DFT results

formula; case; method; remark; result
hydroxylated (0001) surface of α-quartz SiO2 with 9.7 geminal silanol groups nm⁻²; etch step (*O)2Si(OH)2 + HF(g) → (*O)2SiF(OH) + H2O(g) (HF replacing OH, with a neighbouring group of the surface as the proton's relay), cell area 1.44 nm²; transition-state theory on HSE06-D3(BJ)//r²SCAN+rVV10; "r2SCAN+rVV10 missed its lab check on barriers; a lower path may exist"; "log10 of the rate in s⁻¹ at which a free site reacts over the barrier with the gas at 1 Torr, 25 °C -11.9; log10 of the rate in s⁻¹ at which a free site reacts over the barrier with the gas at 1 Torr, 250 °C -6.0; log10 of the rate in s⁻¹ at which a free site reacts over the barrier with the gas at 1 Torr, 600 °C -2.9; log10 of the rate constant (s⁻¹) from the adsorbed state at 25 °C -10.4; log10 of the rate constant (s⁻¹) from the adsorbed state at 250 °C -0.8; log10 of the rate constant (s⁻¹) from the adsorbed state at 600 °C 4.3"
F-terminated Si(110) (one F per surface Si atom); etch step (*Si)(*SiF)2SiF + HF(g) → (*SiF)2SiF2 + *SiH (HF breaking the Si-Si back bond), in-plane cell area of 1.25 nm²; transition-state theory on HSE06-D3(BJ)//r²SCAN+rVV10 with a CCSD(T) cluster correction; r2SCAN+rVV10 missed its lab check on barriers; "log base 10 of the number of barrier crossings per second per open site from the gas at 25 °C and 1 Torr -25.0; log base 10 of the number of barrier crossings per second per open site from the gas at 250 °C and 1 Torr -12.9; log base 10 of the number of barrier crossings per second per open site from the gas at 600 °C and 1 Torr -6.4; log10 of the rate constant in s⁻¹ for reaction from the adsorbed state at 25 °C -18.2"